* LaZnIn2 [Cmcm, No. 63]: r²SCAN absorption cross section per unit volume of a small sphere in water from 400 to 700 nm 12 μm²/μm³, absorption cross section per unit volume of a small sphere in water from 700 to 1350 nm 4.0 μm²/μm³
* Co3Ir [Pm-3m, No. 221]: r²SCAN absorption cross section per unit volume of a small sphere in water from 400 to 700 nm 11 μm²/μm³, absorption cross section per unit volume of a small sphere in water from 700 to 1350 nm 3.8 μm²/μm³
* Ti5Ir6In [Cmmm]: r²SCAN absorption cross section per unit volume of a small sphere in water from 400 to 700 nm 8.0 μm²/μm³, absorption cross section per unit volume of a small sphere in water from 700 to 1350 nm 3.8 μm²/μm³
* Ba2Pt4GaGe3 [P-4m2]: r²SCAN absorption cross section per unit volume of a small sphere in water from 400 to 700 nm 27 μm²/μm³, absorption cross section per unit volume of a small sphere in water from 700 to 1350 nm 5.8 μm²/μm³